{"formula": "LiCuGa2SeS3", "sg": "Cm", "xc": "TM", "remark": "doubtful: it includes the strain energy of another functional's geometry", "mixing energy relative to LiCuGa2Se4 and LiCuGa2S4 in the I-42m structure [meV per atom]": 3.182}